Simulation summary

Sr3Cu4Ge4 (No. 71)
functional: r²SCAN
G: 37 GPa
Young's modulus: 94 GPa

Sc2CoZn (No. 123)
functional: r²SCAN
G: 53 GPa
Young's modulus: 132 GPa

SrV2O6 (strontium metavanadate) (No. 15)
functional: r2SCAN+U
G: 11 GPa
Young's modulus: 29 GPa

Ta2Cr3Si (No. 194)
functional: r2SCAN+rVV10
G: 149 GPa
Young's modulus: 376 GPa

Cu2BeGeSe4 (No. 82)
functional: r²SCAN
G: 37 GPa
Young's modulus: 94 GPa

ZnWN2 (No. 194)
functional: r²SCAN
G: 126 GPa
Young's modulus: 330 GPa

BaIn2 (No. 74)
functional: r²SCAN
G: 25 GPa
Young's modulus: 60 GPa

ScHf2N3 (No. 164)
functional: r²SCAN
G: 183.1 GPa
Young's modulus: 444 GPa